HSE06 predicts that In2AsPSe6Te2 (No. 1) has a theoretical band-gap energy of 1.33 eV.